Computed values

At the harmonic transition-state theory on r2SCAN+rVV10//rev-vdW-DF2 level, the decomposition of adsorbed Al(CH3CH(CH2)CH3)(CH2CHCH2) to adsorbed Al(CH2CHCH2) and CH3CH(CH2)CH3 on aluminum-terminated NiAl(100) (remark: the same calculation in rev-vdW-DF2 missed its lab check on barriers) shows a base-10 logarithm of the forward reaction rate constant in s⁻¹ at 200 °C of 1.8, a base-10 logarithm of the forward reaction rate constant in s⁻¹ at 300 °C of 3.6, a base-10 logarithm of the forward reaction rate constant in s⁻¹ at 400 °C of 4.9 and a log10 of the site-normalized backward rate constant in s⁻¹ at unit coverages, 300 °C of 1.1. At the r2SCAN level, a Zn atom (bonded to 4 O; 2.33 Å from the defect) at interstitial H (charge -1; as a hydroxyl; nearest metals Zn at 2.3 Å, Ga at 2.5 Å, In at 2.7 Å, In at 3.0 Å and Ga at 3.1 Å) in amorphous InGaZnO_x (In/Ga/Zn molar ratio 2/3/1) (remark: such values missed their lab check; a learned potential made the glass; it may ionize in a larger cell; metals trap two of the electrons, and in HSE06 such forms are almost never as stable as charge +1; includes a lasting rearrangement of the glass) shows a ⁶⁷Zn NQCC (C_Q) of 41.2 MHz and a quadrupole asymmetry parameter η of 0.74. According to HSE06-D3(BJ)//r2SCAN+rVV10, the reaction Ni(acnac)* + Cl* → Ni vacancy + NiCl(acnac)(g) (acnac = 4-iminopent-2-en-2-olate) at a top Ni atom (originally bonded to 5 Cl) on NiCl2(10-14) (1.44 nm² cell) (remark: not checked against measurements; another spin state is close in energy) has an energy change on desorption of the etch product of 2.72 eV. At the DD-PBE0 on HSE06 geometries level, Na on Al's site in wurtzite AlN (P63mc) (charge +1, spin 3/2, about C3v symmetry, nucleus: N with 3 Al at 1.86 Å and 1 Na at 2.22 Å, 3.49 Å from the atom with the most spin) shows an isotropic ¹⁴N hfcc of 4.22 MHz, a nitrogen-14 anisotropic hyperfine parameter (A∥ − a)/2 of 4.74 MHz, a ¹⁴N quadrupole coupling constant e²qQ/h of 1.74 MHz and an atomic spin population (Voronoi partitioning) of 0.297 electrons. According to r2SCAN, the F-Sc pair (F(i)–Sc(Si)) in 4H-silicon carbide (P6_3mc) (4H host, defect of charge -2 at the Si site having 4 C atoms between 1.88 and 1.89 Å away) (remark: such values missed their lab check) has a C 1s initial-state CLS (binding-energy scale, perfect-crystal reference) of one atom at a distance of 3.1 Å from the defect centre of -1.46 eV, a Si 2p binding energy shift from the defect-free crystal in the initial-state approximation, for one atom 3.1 Å from the defect centre (lower value of 2 site types at this distance) of -0.98 eV, a Si 2p BE(defective) − BE(pristine), initial state only, single atom, higher-valued of 2 kinds of site at 3.1 Å from the defect centre of -0.52 eV, an initial-state E_B(defective) − E_B(pristine) for C 1s, averaged over 2 atoms 3.3 Å from the defect center of -0.99 eV and an initial-state E_B(defective) − E_B(pristine) for Si 2p, averaged over 2 atoms 3.4 Å from the defect center of -1.13 eV. At the LAK on r2SCAN geometries level, rutile GeO2:Hf (P42/mnm) with Hf_Ge on 2.08% of Ge sites, 7.5×10²⁰ cm⁻³ (periodic charge-neutral doping, pristine r2SCAN lattice constants, SOC not included) (remark: not checked against measurements) shows a doped-to-undoped conduction band velocity ratio at the filling level for one electron per dopant, corrected for supercell band folding of 0.99, an unfolded CB spectral weight at E_F assuming 1 e⁻ per dopant of 97 %, a relative Hf weight in conduction-band states at the one-electron-per-dopant filling level of 0.2 % and a replaced-atom character of the undoped conduction band at the energy corresponding to a filling of one electron per dopant of 1.2 %. At the rev-vdW-DF2 level, the balanced reaction WCl6(g) + 3 CH3CH2OH(g) ⟶ W(s) + 6 HCl(g) + 3 CH3CHO(g) (remark: this method missed its lab check, putting depositions too far uphill) shows an electronic energy change of the reaction, ΔE of 3.92 eV, a reaction free energy ΔG(T = 200 °C, p_i = 1 bar for each gas) of -0.39 eV, a reaction free energy ΔG(T = 300 °C, p_i = 1 bar for each gas) of -1.11 eV and a reaction free energy ΔG(T = 400 °C, p_i = 1 bar for each gas) of -1.85 eV. According to RPBE ΔSCF on r2SCAN+rVV10 geometries, an O atom (in C8H10O2Ru; bonded to C; the lower in binding energy of 2 such) of the adsorbed product of the step Ru(dmbd)(CO)3 → Ru(dmbd)(CO)2* + CO* (dmbd = 2,3-dimethylbutadiene) on Pt(111)-(2×2)-O (θ = 1/4, fcc sites) (adsorbed at a surface density of 0.94 × 10¹⁴ per cm²) (remark: its lab check passed, but had no case like this; the program warned about the relaxation's electronic state; the product may have lower forms) has an O 1s binding energy (referenced to the Fermi level, calibrated to one measured line) of 531.00 eV. According to r2SCAN+rVV10, the reaction Si-O + H2S → Si-SH + H-O of one molecule with one Si-O bond in phosphosilicate glass (P/Si molar ratio 0.125, simulated as Si32P4O74) (in the transition-state structure for one 1.62 Å bond of the attacked SiO4 unit, selected for a low-energy TS, the leaving O bridging 2 Si at an angle of 132°) (remark: the glass is a bond-switching model) has a magnitude of the imaginary frequency with all other glass atoms fixed of 996 cm-1, a distance between the attacked Si and the leaving O of 1.91 Å, a Si(attacked)–S(molecule) distance of 2.32 Å, a distance between the S of the molecule and the transferred H of 1.57 Å and an internuclear distance r from the migrating H to the leaving-group O of 1.29 Å. At the r2SCAN ΔSCF on r2SCAN+rVV10 geometries level, an In atom (bonded to 3 C, and to O of the surface) of intact adsorbed InMe3 on pristine (001) facet of m-HfO2 (adsorbed at a surface density of 0.95 × 10¹⁴ per cm²) (remark: not checked against measurements; the surface is metastable, as it has a lower form) shows an In 3d5/2 chemical shift with respect to In bonded to 3 C in trimethylindium (TMI) vapor of -0.29 eV, an initial-state component of the In 3d5/2 CLS relative to In bonded to 3 C in gaseous TMIn of 0.86 eV and a core-hole screening contribution to the In 3d5/2 BE shift, referenced to In bonded to 3 C in gaseous TMI of -1.15 eV. According to ωB97M(2) with measured sublimation enthalpies and rev-vdW-DF2's formation energy of the solid, the reaction 2 NiCp(NO)(g) + 3 Al(CH3)3(g) → Ni2Al3(s) + 2 CpH(g) + HCN(g) + 2 CO(g) + 1/2 N2(g) + 6 CH4(g) (remark: the same calculation in ωB97M-V missed its lab check) has a change in enthalpy on reaction, ΔH, at 298 K of -6.05 eV. At the RPBE//rev-vdW-DF2 level, H transfer to the surface (SiH3Cl* → SiH2Cl* + H*) on the Si-terminated NbSi2(10-12) slab with a preadsorbed I layer of 5.2 atoms nm⁻² (simulation cell of 1.53 nm² in the surface plane) (remark: not checked against measurements) shows a surface reaction energy ΔE, each adsorbate in its own cell of -0.40 eV.